DFT results

monoclinic La3NSe3 in C2/m by r²SCAN+rVV10 shifted to the HSE06 gap -> long-wavelength refractive index 2.58, ε∞ 6.67, refractive index n (λ = 589 nm) 2.80, long-wavelength Δn 0.080, optical birefringence at 589 nm 0.105, direct-transition absorption onset at α = 1 × 10⁴ cm⁻¹ 2.52 eV
tetragonal SrCu4Au8 in I4/mmm by r2SCAN -> unscreened plasma energy of the conduction electrons 5.10 eV, minimum unscreened plasma energy over polarizations 4.40 eV, localized surface plasmon resonance quality factor −ε1/ε2 at 633 nm 1.0, αs (opaque sample) 28 %, T_lum (film thickness 10 nm) 37 %, spectral extent of optical hyperbolicity 0.00 eV
hexagonal LaPd2Cu3 in P6/mmm by r2SCAN -> mean Bader atomic volume of lanthanum 20.8 Å³, mean Bader atomic volume of palladium 17.8 Å³, mean Bader atomic volume of copper 14.5 Å³
tetragonal Au5SiSb in P4/mmm by r2SCAN -> first-neighbor distance r(Au–Si) 2.59 angstrom, Au–Au nearest-neighbor distance 2.83 angstrom, first-neighbor distance r(Au–Sb) 3.01 angstrom
Li3Ni2RuO6 in C2/m by r²SCAN+U shifted to the HSE06 gap -> calculated excess of the optical onset over the energy gap 0.22 eV, direct-transition absorption onset at α = 10 × 10⁴ cm⁻¹ 2.25 eV, α at 589 nm (direct transitions only) 0.00 per μm, theoretical maximum power conversion efficiency of a 0.5 μm thick solar cell from direct absorption 16.9 %
hexagonal Pd3Cu3Ag in P63/m by r2SCAN -> Pd 4d orbital occupancy per atom 9.4, centre of gravity of the occupied Pd 4d states with respect to the Fermi energy -2.52 eV, Cu 3d orbital occupancy per atom 9.8, centre of gravity of the occupied Cu 3d states with respect to the Fermi energy -2.23 eV, Ag 4d orbital occupancy per atom 9.8, centre of gravity of the occupied Ag 4d states with respect to the Fermi energy -4.82 eV
Sr4RuNbO8 in Cmmm by r2SCAN -> conduction-band effective mass 6.30 m_0
monoclinic Ba2GaGeN in P21/m by r²SCAN+rVV10 -> average QTAIM charge of Ba 1.31 e, average QTAIM charge of Ga 0.32 e, average QTAIM charge of Ge -1.24 e, average QTAIM charge of N -1.71 e
monoclinic YCuZn11 in C2/m by r2SCAN -> bulk modulus 98 GPa
FeSb3 in Im-3 by r2SCAN -> N(EF) with SOC 0.17 per eV per atom
AgFe2S3 in P21/c by r2SCAN -> K/G 3.18, longitudinal sound velocity vL 4.14 km/s, transverse sound velocity 1.95 km/s, mean sound velocity vm 2.19 km/s, TD 238 K, lower limit of lattice thermal conductivity 0.59 W m-1 K-1
SrPt4Ga2 in P42/mnm by r2SCAN -> N(EF) with SOC 0.39 per eV per atom